Within PBEsol, BaErB2O6 (R-3) is found to have a net magnetic moment μ of 0.40 μB per atom.
Within GW (G0W0@PBEsol), ScBi3Se6 (R3m) is found to have a calculated band gap of 1.02 eV.